First-principles data

Within DFT-r2SCAN, an O atom (bonded to 2 In, 1 Ga and 1 Zn at 1.87 to 2.32 Å) in amorphous InGaZnO4 (cooled at 270 K/ps) (defect-free, quenched sample 2) (remark: such values missed their lab check; a learned potential made the glass) is found to have a nuclear quadrupole coupling constant C_Q of ¹⁷O of 2.57 MHz and an electric field gradient asymmetry parameter of 0.83.